Simulation summary

Task: estimate the DFT-HSE06 result for Lu2O7Zr2 (C2/m, no. 12).
Answer: calculated band gap 5.82 eV